Simulation summary

greenockite (cadmium monosulfide), manganese on the cadmium site | HSE06 | distance from the Mn atom to its nearest neighbour, S (charge 0) 2.45 Å | displacement of the Mn atom from the lattice site (charge 0) 0.02 Å